DFT (r2SCAN) gives LaMgAuIn (space group F-43m) an ε″ (interband, 3 eV) of 12 and an ε″ (interband, 5 eV) of 5.5. DFT (r2SCAN) predicts that Ti5Cu2Ga5 (space group C2/m) has a number of 3d electrons per titanium atom in filled states of 2.9, an E_F-referenced center of mass of the occupied Ti 3d partial DOS of -1.56 eV, a number of 3d electrons per copper atom in filled states of 9.6, an E_F-referenced center of mass of the occupied Cu 3d partial DOS of -3.68 eV, a number of 4s electrons per gallium atom in filled states of 1.2 and an E_F-referenced center of mass of the occupied Ga 4s partial DOS of -6.91 eV. DFT (r2SCAN) gives Ti2AuC (space group Cmcm) a zz component of the C electric-field-gradient tensor in its principal axis system of 0.79 ×10²¹ V/m² and a carbon electric field gradient (EFG) asymmetry parameter of 0.26. r²SCAN+rVV10 predicts that C16H24AgKN4O12 (space group I4/m) has a mean K Bader volume of 21.9 Å3, a mean Ag Bader volume of 16.1 Å3, a mean C Bader volume of 7.0 Å3, a mean O Bader volume of 18.0 Å3, a mean N Bader volume of 11.5 Å3 and a mean H Bader volume of 4.7 Å3. DFT (r2SCAN) gives Ba2Pd3Ga (space group Cmcm) a resistivity–mean free path product along the worst axis of 117 ×10⁻¹⁶ Ω m². DFT (r2SCAN) gives Ta4InC2S (space group P-6m2) a Ta 5d PDOS at E_F (states/eV/Ta atom) of 0.50, an In 5s PDOS at E_F (states/eV/In atom) of 0.056, an In 5p PDOS at E_F (states/eV/In atom) of 0.13, a C 2p PDOS at E_F (states/eV/C atom) of 0.079 and a S 3p PDOS at E_F (states/eV/S atom) of 0.086. r²SCAN+U gives ZnTi2(PO4)3 (space group R-3c) a hole eff. mass (ab plane) of 9.9 m_e and a m_h* (∥ c) of 3.6 m_e. r²SCAN+U shifted to the HSE06 gap gives CaTiF5 (space group C2/c) a RI at 589 nm (along c) of 1.45, an index of refraction along b at a wavelength of 589 nm of 1.46 and a refractive index n at 589 nm for polarisation normal to (100) of 1.50.